Calculated properties

TiRhCoGa (space group I-4m2, No. 119) by HSE -> total magnetic moment per atom 0.0 μB/atom
SrNiSeO6 (space group P312, No. 149) by MACE-MPA-0+D3(BJ) (machine-learned potential) -> wavenumber of the lowest-lying optical phonon at the Brillouin zone centre (negative if imaginary) 112.0 cm^-1